Calculated properties

[r2SCAN+rVV10] Pb(OH)Cl (space group #12): closest O–H contact distance = 0.97 Å, closest Pb–O contact distance = 2.39 Å, closest H–Cl contact distance = 2.66 Å
[r²SCAN] Ti₃AlC₄ (space group #221): closest Al–C contact distance = 2.16 Å, closest Ti–C contact distance = 2.16 Å
[r²SCAN] LiIO₃ (space group #173): closest I–O contact distance = 1.81 Å, closest Li–O contact distance = 2.07 Å
[r2SCAN+rVV10] HfHCl₃ (space group #46): closest Hf–H contact distance = 1.89 Å, closest Hf–Cl contact distance = 2.33 Å
[r2SCAN+U] La₂Mo₂O₇ (space group #88): closest Mo–O contact distance = 2.02 Å, closest La–O contact distance = 2.30 Å
[r²SCAN] BiInO₄ (space group #13): closest Bi–O contact distance = 2.05 Å, closest In–O contact distance = 2.14 Å
[r²SCAN] Ruddlesden-Popper Ca₃Ru₂O₇: closest Ru–O contact distance = 1.98 Å, closest Ca–O contact distance = 2.28 Å
[r²SCAN] K₂BaMo₂O₈ (space group #166): closest Mo–O contact distance = 1.76 Å, closest K–O contact distance = 2.68 Å, closest Ba–O contact distance = 2.74 Å